Calculated properties

Ru in P63/mmc, cleavage through a sheet of interstitial H in the (0001) plane, 7.9 H per nm² or 1 per 2 primitive cells of the plane, neutral cell, cut between atomic planes 2.13 Å apart
functional: RPBE on rescaled r2SCAN geometries
remark: not checked against measurements
rigid ΔW_sep per H atom (doped minus pure crystal): -0.92 eV
ideal cleavage strength (rigid separation, estimated at the opening where the r2SCAN stress peaks): 30.2 GPa
relative change in cohesive strength vs. the pure crystal (estimated at the r2SCAN peak-stress separation): -13.5 %